| crystal | symmetry | case | functional | remark | energy of formation [eV/atom] |
|---|---|---|---|---|---|
| Fe3Sn | P63/mmc | spins ferromagnetic | RPBE | doubtful: it includes the strain energy of another functional's geometry | 0.15 |
| MnVBi₂ | P3̄m1 | - | LDA | doubtful: it includes the strain energy of another functional's geometry | 0.49 |
| Na2NiO2 | Cmc21 | - | PBE | - | -1.20 |
| CoFePtNi | Pmmm | - | SevenNet-l3i5 (machine-learned potential) | - | -0.14 |
| KS₂VO₇ | P1 | - | PBE+U | - | -2.11 |
| HfSnS₄ | P2/m | - | PET-OMAD-S (machine-learned potential) | doubtful: it includes the strain energy of another functional's geometry | -0.97 |
| Y₂Pb₂O₇ | Fd3̄m | - | SCAN | doubtful: it includes the strain energy of another functional's geometry | -2.08 |
| RbAu4Ga6 | P-6m2 | - | PBEsol+D3 | doubtful: it includes the strain energy of another functional's geometry | -0.29 |
| PtRh4Al5 | P4/m | - | r²SCAN | doubtful: it includes the strain energy of another functional's geometry | -1.13 |
| SiGe₃ | P3m1 | - | rSCAN | - | 0.03 |
| Nb₄Ni₃P₈ | P4̄m2 | - | PET-OMat-S (machine-learned potential) | - | -0.63 |
| CoNiSi₄ | P4/mmm | - | LAK | - | -0.23 |